{"formula": "La4Ni13C4", "sg": "Cmmm", "xc": "PBE", "ΔHf [eV/atom]": -0.3}
{"formula": "MgCd2ZnO4", "sg": "P3m1", "xc": "AM05", "remark": "doubtful: it includes the strain energy of another functional's geometry", "ΔHf [eV/atom]": -1.5}
{"formula": "tetragonal Zr2N", "sg": "P4_2/mnm", "xc": "LDA", "remark": "doubtful: it includes the strain energy of another functional's geometry", "ΔHf [eV/atom]": -1.7}
{"formula": "monoclinic In2AsSb", "sg": "Cc", "xc": "PET-OMat-S (machine-learned potential)", "ΔHf [eV/atom]": -0.2}
{"formula": "tetragonal MgLaGe", "sg": "I4_1md", "xc": "r2SCAN", "ΔHf [eV/atom]": -0.6}
{"formula": "tetragonal NaAs", "sg": "P4/mmm", "xc": "PBEsol", "ΔHf [eV/atom]": -0.2, "experiment": "NaAs (P212121): formation enthalpy -96.2 kJ/mol (single crystal, 298.15 K)"}
{"formula": "rhombohedral Sn2AuCoZr2", "sg": "R3m", "xc": "PBE", "remark": "doubtful: it includes the strain energy of another functional's geometry", "ΔHf [eV/atom]": -0.5}
{"formula": "trigonal TiO2", "sg": "P3_121", "xc": "r2SCAN", "remark": "doubtful: it includes the strain energy of another functional's geometry", "ΔHf [eV/atom]": -3.2, "experiment": "TiO2 (phase not stated): formation enthalpy -944.7 kJ/mol (298 K)"}
{"formula": "orthorhombic HgBa2GeO5", "sg": "Pmm2", "xc": "PBE", "ΔHf [eV/atom]": -1.7}
{"formula": "Hf2Ta3WC6", "sg": "Cm", "xc": "r2SCAN", "remark": "doubtful: it includes the strain energy of another functional's geometry", "ΔHf [eV/atom]": -0.7}
{"formula": "WC-type TaC", "sg": "P-6m2", "xc": "LDA", "ΔHf [eV/atom]": -0.3, "experiment": "TaC (Fm-3m): formation enthalpy -35 kcal/mol, or -0.759 eV/atom (298 K)"}
{"formula": "tetragonal Ni5Fe2Pt3", "sg": "P4/mmm", "xc": "PBEsol", "remark": "doubtful: it includes the strain energy of another functional's geometry", "ΔHf [eV/atom]": 0.0}